| Formula | Space group | System | Method | Remark | Result |
|---|---|---|---|---|---|
| orthorhombic Ni5Fe | Pmmm | +2.25% [001]/[010] shear strain | LDA | - | near-Fermi-level density of states (DOS, window half-width ≈ 0.2 eV) 1.180 states/eV per atom; spin polarization ratio near the Fermi energy -69.12 %; max. atomic spin moment ms 2.633 μ_B |
| VSi4C5 | R3m | - | PBEsol | - | ΔEf -0.12 eV atom⁻¹ |
| CdRhTe | F-43m | - | RPA@PBEsol | doubtful: it includes the strain energy of another functional's geometry | ΔEf -0.21 eV atom⁻¹ |
| K2Ge2H4ICl | Pm | - | HSE06 | doubtful | conduction-band effective mass 0.39 m_0 |